DFT results

We ran r2SCAN+U on CoCrF$_{6}$ (P$\bar{1}$) and found that its energy above the hull (EAH) is 0.0 meV per atom and its crystallographic density D$_{x}$ is 4.03 g/cc.

We ran r²SCAN on LaSc$_{2}$O$_{4}$ (Cmcm) and found that its ρλ product along the least favorable axis is 105 ×10⁻¹⁶ Ω m².